Formula; Case; Method; Remark; Centroid of the V d resonance in the conduction band with respect to the VBM [eV]; Conduction-band V d-level bottom (VBM set to zero) [eV]; Upper limit of the conduction-band V d level above the valence band maximum (VBM) [eV]; Degree of filling of the V d-derived band lying in the conduction band [%]; Projection of the conduction-band V d level onto the V atom [%]
2H-MoS2 (P63/mmc) with V on 12.5% of the Mo sites (2.3×10²¹ cm⁻³); bulk layered crystal, periodic array of neutral dopants, at the undoped r2SCAN+rVV10 lattice, no spin-orbit coupling; r2SCAN on r2SCAN+rVV10 geometries; not checked against measurements; 1.64; 0.990; 2.26; 0.0; 38